DFT results

The etch step (*O)3Si(OH) + HF(g) + NH3(g) → (*O)3SiF + H2O(g) + NH3(g) (HF replacing OH, with NH3 as the proton's relay) on amorphous SiO2 with 4.1 OH per nm² (at a site where one Si atom starts bonded to O at 1.60, O at 1.63, O at 1.64, O at 1.64 Å, 1.45 nm² cell) was studied in rev-vdW-DF2//r²SCAN+rVV10 (remark: not checked against measurements; one patch of a glass that a learned potential made; one site of one small amorphous model; the surface is metastable, as it has a lower form), where its total co-adsorption energy of the two molecules in the initial state, negative for binding equals -1.82 eV, its overall reaction energy, separated reactants to separated products equals -0.23 eV, its reaction energy before product desorption, relative to the separated reactants equals -1.03 eV and its energy to desorb both gaseous products equals 0.81 eV.